Computed values

We ran DFT (r2SCAN) on Ta4C3N (space group Pm-3m) and found that its bulk modulus is 344 GPa.

We ran DFT (r2SCAN) on Ta4Mo3Os (space group Pmmm) and found that its bulk modulus is 257 GPa.

When Ba2NbO4 (space group I4/mmm) is calculated with DFT (r2SCAN), the bulk modulus is 122 GPa.

When NaHfTaV2Ge2O (space group P4/nmm) is calculated with DFT (r2SCAN), the bulk modulus is 124 GPa.

We ran r2SCAN+U+rVV10 on Ni(NO3)2 (nickelous nitrate) (space group P2_1/c) and found that its bulk modulus is 46 GPa.

We ran r2SCAN+rVV10 on La8Ni2RuCu (space group Pm) and found that its bulk modulus is 43 GPa.

We ran DFT (r2SCAN) on B2 LuIr (space group Pm-3m) and found that its bulk modulus is 160 GPa.

We ran DFT (r2SCAN) on Ba2LuH3O2 (space group Cccm) and found that its bulk modulus is 59 GPa.

When TlSr2RhNb2O9 (space group P-3m1) is calculated with DFT (r2SCAN), the bulk modulus is 185 GPa.

When Ta5B2C4 (space group Immm) is calculated with DFT (r2SCAN), the bulk modulus is 308 GPa.

We ran DFT (r2SCAN) on CsZr4Si4Te4 (space group Cmmm) and found that its bulk modulus is 41 GPa.

When orthorhombic perovskite NaPaO3 is calculated with DFT (r2SCAN), the bulk modulus is 88 GPa.